Calculated properties

We ran LDA on PbCd3S4 in Pm and found that its calculated smallest direct gap is 1.442 eV.